Computed values

formula & system & theory & remark & result \\
\hline
regular Si-Si bond with added NH near the interface of nitrided SiO2 on Si(001) & depth in Si = 1.2 Å, relative to interface 1 & r2SCAN & one site in one model; one charge is only metastable; a lower structure may be missing; the same calculation in HSE06 missed its lab check & ε(0/-1) − E$_{VBM}$, Si 3.22 eV; ε(0/-2) − E$_{VBM}$, Si 1.98 eV \\
interstitial H near the Si$_3$N$_4$/Si(001) interface & 0.3 Å into the Si from interface 2, bonded to 1 N at charge +1, bonded to 1 N at charge -1 & TASK & one site in one model; the H stays a proton, with its electrons on the stack's own atoms; the same calculation in HSE06 missed its lab check & ε(+1/0) − E$_{VBM}$, Si 0.65 eV \\